Simulation summary

Task: estimate the r²SCAN result for Ru2VGa (space group P4/mmm).
Answer: volume per atom 13.4 A^3/atom